DFT results

compound & symmetry & system & functional & remark & result \\
\hline
Al$_{4}$CoRu$_{3}$(100) surface & I4/mmm, tetragonal & 10.4 Å film & vdW-DF-cx & - & average DOS within approximately ±0.2 eV of the Fermi level 0.904 states/eV per atom \\
Nb$_{2}$Ta(010) surface & Cmmm, orthorhombic & 13.9 Å film & PBEsol & - & average DOS within approximately ±0.2 eV of the Fermi level 1.403 states/eV per atom \\
RuFeIrSi & F-43m & (110) surface, 6.2 Å film & r²SCAN+rVV10 & - & average DOS within approximately ±0.2 eV of the Fermi level 0.554 states/eV per atom; spin polarization around the Fermi energy 14.36 %; largest atomic spin magnetic moment 3.427 Bohr magnetons \\
Co$_{3}$RhMn$_{4}$(100) surface & I4/mmm, tetragonal & 6.1 Å film & r2SCAN & - & average DOS within approximately ±0.2 eV of the Fermi level 0.522 states/eV per atom; spin polarization around the Fermi energy -1.91 %; largest atomic spin magnetic moment 3.824 Bohr magnetons \\
Fe6Co & - & (11-20) film, about 10 Å thick ({321} on the underlying cubic axes) & HSE12s & - & average DOS within approximately ±0.2 eV of the Fermi level 0.325 states/eV per atom; spin polarization around the Fermi energy -30.66 %; largest atomic spin magnetic moment 3.325 Bohr magnetons \\
Al$_{2}$AgMgSr(010) surface & Imm2, orthorhombic & 9.0 Å film & AM05 & doubtful & average DOS within approximately ±0.2 eV of the Fermi level 0.583 states/eV per atom \\
GaPtLa$_{2}$ & P2$_{1}$/m, monoclinic & - & HSE06 & - & average DOS within approximately ±0.2 eV of the Fermi level 0.683 states/eV per atom \\
AlZr$_{6}$O & R$\bar{3}$, rhombohedral & - & vdW-DF3-opt1 & - & average DOS within approximately ±0.2 eV of the Fermi level 0.926 states/eV per atom \\
ReWS$_{2}$Se$_{2}$ & Cm, monoclinic & - & r²SCAN+D3(BJ) & - & average DOS within approximately ±0.2 eV of the Fermi level 0.431 states/eV per atom \\
MoNb$_{2}$Ti(110) surface & F$\bar{4}$3m, cubic & 9.1 Å film & r2SCAN & - & average DOS within approximately ±0.2 eV of the Fermi level 1.257 states/eV per atom \\
Rh$_{8}$Ru & - & (100)-cut slab, about 8 Å thick ({110} on the underlying cubic axes), with Ni for the outermost Rh & r2SCAN & doubtful & average DOS within approximately ±0.2 eV of the Fermi level 1.187 states/eV per atom \\
Ni$_{2}$As(111) surface & Fm$\bar{3}$m, cubic & 6.2 Å film & BLYP & - & average DOS within approximately ±0.2 eV of the Fermi level 0.709 states/eV per atom \\